Simulation summary

Q: What does r2SCAN give for the (111) surface of Nb3Ga2 [P4/mbm]?
A: The vacuum work function is 4.3 eV.

Task: estimate the r²SCAN+rVV10 result for the (010) surface of HoAlGe [Cmcm].
Answer: vacuum work function 4.3 eV

Q: What does r2SCAN give for intermetallic Ba<sub>3</sub>Au<sub>2</sub>Sn<sub>3</sub> (0 2 1) [Cmcm, #63]?
A: The vacuum work function is 2.4 eV.

In experiments on Ti (P63/mmc), the work function is 4.33 eV (approximate).
Q: What does r2SCAN give for alpha-titanium (20-23)?
A: The vacuum work function is 3.7 eV.

Task: estimate the r2SCAN result for IrGeAs (1 0 0) [Pmn2<sub>1</sub>, #31].
Answer: vacuum work function 4.8 eV

Q: What does r²SCAN+rVV10 give for the (11-1) surface of Y5Te8 [C2/m]?
A: The vacuum work function is 5.5 eV.

Task: estimate the r2SCAN result for the (1 3 1) facet of sodium gadolinium telluride (NaGd<sub>2</sub>Te<sub>3</sub>) [C2/m, #12].
Answer: vacuum work function 3.1 eV

Q: What does r2SCAN give for intermetallic BaHgIn (0 1 0) [Imm2, #44]?
A: The vacuum work function is 2.0 eV.

Task: estimate the r2SCAN result for the (101) surface of Ti5AlSb2 [I4/mcm].
Answer: vacuum work function 3.9 eV

Task: estimate the r2SCAN result for the (112) surface of Ti2Si [I4/mcm].
Answer: vacuum work function 3.7 eV

Q: What does r²SCAN+rVV10 give for the (2 2 1) facet of zirconium mercury oxide (Zr<sub>3</sub>HgO) [Pm-3m, #221]?
A: The vacuum work function is 3.7 eV.

Q: What does r2SCAN give for intermetallic Co<sub>7</sub>Al<sub>3</sub> (0 1 0) [C2/m, #12]?
A: The vacuum work function is 4.8 eV.

Task: estimate the PBEsol result for intermetallic Hf<sub>2</sub>TaMn<sub>3</sub> (01-12) [P-3m1, #164] (without spin polarization).
Answer: vacuum work function 4.5 eV

Q: What does r2SCAN give for the (510) surface of Fe7Ge3 [C2/m]?
A: The vacuum work function is 4.6 eV.

Q: What does r2SCAN give for the (1 0 5) facet of lanthanum cobalt germanide (LaCo<sub>2</sub>Ge<sub>2</sub>) [I4/mmm, #139]?
A: The vacuum work function is 3.4 eV.

When NbAl3 (I4/mmm) is measured, the work function is 3.42 eV.
Task: estimate the r2SCAN result for niobium trialuminide (1 1 1) [Pm-3m, #221].
Answer: vacuum work function 4.5 eV